When unstrained C (graphite, P63/mmc) is measured, the refractive index is 2.52 (at 550 nm, ellipsometry). We ran rVV10 on graphite (C) (space group P63/mmc) (+1.5% uniaxial strain along [1-100]) and found that its reflectance R at λ = 589 nm is 27.68 %, its refractive index at 589 nm is 2.538, its k (589 nm) is 1.233, its refractive index at 193 nm is 0.978 and its k (193 nm) is 0.361. When Pd3Ge (space group P63/mmc) is calculated with PET-OMat-S (machine-learned potential), the enthalpy of formation is -0.34 eV atom⁻¹.